DFT results

When BN (boron nitride) (P6₃mc) (WZ, [21̄1̄0] tension, other σij = 0) is calculated with r²SCAN, the volume change at 15% tensile strain is 12.1 %.
We ran r²SCAN on BAs (boron monoarsenide) (F4̄3m) (under uniaxial tension along [210], all other stress components relaxed) and found that its volume change at 15% tensile strain is 11.1 %, its volume change at 17.5% tensile strain is 12.8 %, its volume change at 20% tensile strain is 14.3 %, its volume change at 22.5% tensile strain is 15.8 %, its volume change at 25% tensile strain is 17.1 % and its volume change at 27.5% tensile strain is 17.9 %.
When NbN (niobium mononitride) (Fm3̄m) ([111] tensile test under a steady hydrostatic tensile preload of 2 GPa, otherwise free to deform, stress and strain zeroed after preloading) is calculated with r²SCAN (remark: in r2SCAN the structure is unstable, or nearly so, even before it's strained), the volume change at 15% tensile strain is 3.1 %, the volume change at 17.5% tensile strain is 4.0 %, the volume change at 20% tensile strain is 5.0 %, the volume change at 22.5% tensile strain is 6.3 %, the volume change at 25% tensile strain is 7.7 % and the volume change at 27.5% tensile strain is 9.2 %.
We ran r²SCAN on TaN (tantalum mononitride) (P6̄m2) (WC structure, under uniaxial tensile stress along [21̄1̄3]) (remark: past the first instability in r2SCAN) and found that its volume change at 15% tensile strain is 8.6 %, its volume change at 17.5% tensile strain is 9.9 %, its volume change at 20% tensile strain is 11.1 % and its volume change at 22.5% tensile strain is 12.1 %.
When AlAs (aluminium arsenide) (F4̄3m) (pulled along [100] under a steady isostatic pressure of 4 GPa, otherwise free to deform, stress and strain zeroed after pressurization) is calculated with r²SCAN, the volume change at 15% tensile strain is 5.6 %, the volume change at 17.5% tensile strain is 6.9 %, the volume change at 20% tensile strain is 8.3 %, the volume change at 22.5% tensile strain is 9.7 % and the volume change at 25% tensile strain is 11.3 %.
We ran r²SCAN on NbAl₃ (niobium trialuminide) (I4/mmm) (D022 structure, shear on the (001) plane in the [110] direction, remaining stresses relaxed to zero) and found that its volumetric strain at a shear strain of 1.4% is 0.0 %, its volumetric strain at a shear strain of 3.5% is 0.1 %, its volumetric strain at a shear strain of 7% is 0.4 %, its volumetric strain at a shear strain of 10.5% is 1.0 %, its volumetric strain at a shear strain of 14% is 1.7 % and its volumetric strain at a shear strain of 17.5% is 2.5 %.
When an ordered alloy formed by replacing 1 out of every 8 Al atoms with C in AlN (aluminium nitride) (P6₃mc) (wurtzite structure, neutral Al₇CN₈ supercell, space group Cm, uniaxial tension along [0001], all other stress components relaxed) is calculated with r²SCAN (remark: the cell distorts with no load, and only one orientation of that was followed), the volume change at 1% tensile strain is 0.5 %, the volume change at 2.5% tensile strain is 1.4 %, the volume change at 5% tensile strain is 2.9 %, the volume change at 7.5% tensile strain is 4.6 %, the volume change at 10% tensile strain is 6.3 % and the volume change at 12.5% tensile strain is 8.4 %.
When an ordered alloy formed by replacing 1 out of every 8 P atoms with Sb in InP (indium(III) phosphide) (F4̄3m) (F4̄3m In₈P₇Sb cell, zero net charge, [111] tensile loading, transverse and shear stresses relaxed) is calculated with r²SCAN, the volume change at 1% tensile strain is 0.5 %, the volume change at 2.5% tensile strain is 1.4 %, the volume change at 5% tensile strain is 2.9 %, the volume change at 7.5% tensile strain is 4.5 %, the volume change at 10% tensile strain is 6.4 % and the volume change at 12.5% tensile strain is 8.3 %.
We ran r²SCAN on an ordered alloy formed by replacing 1 out of every 8 Ga atoms with Cd in GaAs (gallium(III) arsenide) (F4̄3m) (charge-neutral Ga₇CdAs₈ cell with F4̄3m symmetry, sheared on the (111) plane in the [112̄] direction, remaining stresses relaxed to zero) and found that its volumetric strain at a shear strain of 21% is -1.1 %, its volumetric strain at a shear strain of 24.5% is -1.5 %, its volumetric strain at a shear strain of 28% is -1.9 %, its volumetric strain at a shear strain of 31.5% is -2.5 %, its volumetric strain at a shear strain of 35% is -3.1 % and its volumetric strain at a shear strain of 38.5% is -3.8 %.
We ran r²SCAN on TiO₂ (titania) (P4₂/mnm) (rutile-type structure, uniaxial tension along [110], other stresses relaxed) (remark: past the first instability in r2SCAN) and found that its volume change at 13.8% tensile strain is 12.3 %, its volume change at 15% tensile strain is 13.6 %, its volume change at 17.5% tensile strain is 16.1 % and its volume change at 20% tensile strain is 18.7 %.
We ran r²SCAN on an ordered alloy formed by replacing 1 out of every 16 Mo atoms with Ir in Mo (molybdenum) (Im3̄m) (Mo₁₅Ir (Pm-3m), neutral cell, [100] uniaxial tension with lateral and shear stresses relaxed) and found that its volume change at 1% tensile strain is 0.4 %, its volume change at 2.5% tensile strain is 1.1 %, its volume change at 5% tensile strain is 2.2 %, its volume change at 7.5% tensile strain is 3.2 %, its volume change at 10% tensile strain is 3.9 % and its volume change at 11.2% tensile strain is 4.2 %.
We ran r²SCAN on ZrO2 (P21/c) (baddeleyite structure, axes a < b < c, β = 99°, in tension along [010], other stresses relaxed) and found that its volume change at 11.2% tensile strain is 3.6 %, its volume change at 11.6% tensile strain is 4.0 % and its volume change at 11.9% tensile strain is 4.9 %.
When SiC (F-43m) (in compression along [100], other stresses relaxed) is calculated with r²SCAN, the volumetric strain (expansion positive) under 24% compressive strain is -10.7 %, the volumetric strain (expansion positive) under 26% compressive strain is -11.5 %, the volumetric strain (expansion positive) under 28% compressive strain is -12.4 % and the volumetric strain (expansion positive) under 30% compressive strain is -13.4 %.
When RuO₂ (ruthenium oxide) (P4₂/mnm) (rutile structure, shear on the (110) plane in the [001] direction, remaining stresses relaxed to zero) is calculated with r²SCAN (remark: run without spin, though a magnetic state lies lower at the highest stress; past the peak, where the crystal may have given way; past the first instability in r2SCAN), the volumetric strain at a shear strain of 29.3% is 0.7 %.
We ran r²SCAN on CuI (cuprous iodide) (F4̄3m) (pure shear stress on the (111) plane in the [112̄] direction) and found that its volumetric strain at a shear strain of 1.4% is 0.0 %, its volumetric strain at a shear strain of 3.5% is 0.0 %, its volumetric strain at a shear strain of 7% is -0.1 %, its volumetric strain at a shear strain of 10.5% is -0.2 %, its volumetric strain at a shear strain of 14% is -0.4 % and its volumetric strain at a shear strain of 17.5% is -0.7 %.
When BaSnO₃ (barium tin oxide) (Pm3̄m) (cubic perovskite structure, stretched along [100] with the remaining stresses relaxed to zero) is calculated with r²SCAN, the volume change at 1% tensile strain is 0.5 %, the volume change at 2.5% tensile strain is 1.3 % and the volume change at 5% tensile strain is 2.8 %.
When ZnO (zinc(II) oxide) (P6₃mc) (wurtzite, (0001)[11̄00] shear at a fixed hydrostatic pressure of 4 GPa, other stress components relaxed, stress and strain relative to the hydrostatic state) is calculated with r²SCAN, the volumetric strain at a shear strain of 1.4% is 0.0 %, the volumetric strain at a shear strain of 3.5% is -0.1 %, the volumetric strain at a shear strain of 7% is -0.3 %, the volumetric strain at a shear strain of 10.5% is -0.6 %, the volumetric strain at a shear strain of 14% is -1.0 % and the volumetric strain at a shear strain of 17.5% is -1.6 %.
We ran r²SCAN on Al₃Sc (scandium trialuminide) (Pm3̄m) (L12 phase, triaxial (hydrostatic) tensile loading) and found that its relative volume change at 0.8% mean linear strain is 2.4 %, its relative volume change at 2% mean linear strain is 6.1 %, its relative volume change at 4% mean linear strain is 12.5 %, its relative volume change at 6% mean linear strain is 19.1 %, its relative volume change at 8% mean linear strain is 26.0 % and its relative volume change at 10% mean linear strain is 33.1 %.
We ran r²SCAN on PtCoO2 (R-3m) (delafossite structure, in shear on (0001) along [0-110], other stresses relaxed) (remark: run without spin, though a magnetic state lies lower at the highest stress) and found that its volumetric strain at a shear strain of 21% is -1.0 %, its volumetric strain at a shear strain of 24.5% is -1.3 %, its volumetric strain at a shear strain of 28% is -1.5 %, its volumetric strain at a shear strain of 31.5% is -1.6 %, its volumetric strain at a shear strain of 35% is -1.6 % and its volumetric strain at a shear strain of 38.5% is -1.1 %.
We ran r²SCAN on Cu₃Sn (Pmmn) (D0a, b < c < a, uniaxial tension along [001], other stresses relaxed) and found that its volume change at 15% tensile strain is 5.4 %, its volume change at 16.2% tensile strain is 5.9 % and its volume change at 17.5% tensile strain is 6.3 %.
When PtAl2 (Fm-3m) (fluorite-type structure, in shear on (111) along [-1-12], other stresses relaxed) is calculated with r²SCAN (remark: past the first instability in r2SCAN), the volumetric strain at a shear strain of 10.5% is -0.2 %, the volumetric strain at a shear strain of 11.8% is -0.3 %, the volumetric strain at a shear strain of 12.9% is -0.4 %, the volumetric strain at a shear strain of 14% is -0.5 % and the volumetric strain at a shear strain of 17.5% is -1.1 %.
When Ag₃Sn (Pmmn) (D0a, b < c < a, uniaxial tension along [100], other stresses relaxed) is calculated with r²SCAN, the volume change at 10% tensile strain is 2.0 % and the volume change at 12.5% tensile strain is 1.9 %.
When an ordered alloy formed by replacing 1 out of every 16 W atoms with Sc in W (wolfram) (Im3̄m) (W₁₅Sc (Pm-3m), neutral cell, [100] uniaxial tension with lateral and shear stresses relaxed) is calculated with r²SCAN, the volume change at 15% tensile strain is 5.6 %, the volume change at 17.5% tensile strain is 6.0 % and the volume change at 20% tensile strain is 6.3 %.
When Pd (Fm-3m) (in tension along [100], other stresses relaxed) is calculated with r²SCAN (remark: a lower, probably false magnetic state was set aside; past the first instability in r2SCAN), the volume change at 37.5% tensile strain is 18.8 %, the volume change at 40% tensile strain is 20.6 %, the volume change at 42.5% tensile strain is 22.5 % and the volume change at 45% tensile strain is 24.3 %.